How well do first-principles methods describe Ba2SiTe4 (P21/m)?

Density. Calculations give 5.05 g/cm³ with r2SCAN, 5.2 g/cm³ with derived from the RPA on the volume (on r2SCAN's orbitals), 5.02 g/cm³ with PBE, 5.2 g/cm³ with r2SCAN+rVV10, 5.54 g/cm³ with HSE06+D3 and 5.067 g/cm³ with HSE06. Measurements give 5.22 g/cm³ (monoclinic) and 5.2 g/cm³ (monoclinic, calculated from lattice parameters, X-ray).